DFT results

1. interstitial O near the interface of SiO2 on the polar faces of GaN, 5.1 Å into the GaN from interface 2, the N face, (000-1), of GaN against SiO2, bonded to 4 Ga at charge +2, bonded to 3 Ga at charge -2: HSE06 (remark: one site in one model; includes a wider rearrangement of the stack; the defect moves or rebonds away from this site; this method missed its lab check; includes rebonding) vertical level above valence band of GaN (charge +1 to 0) 3.01 eV, relaxation energy after the vertical transition (charge +1 to 0) 1.44 eV, vertical level above valence band of GaN (charge 0 to +1) -0.20 eV, relaxation energy after the vertical transition (charge 0 to +1) 1.77 eV, mass-weighted displacement ΔQ between the charge states (+1/0) 17.0 amu^½ Å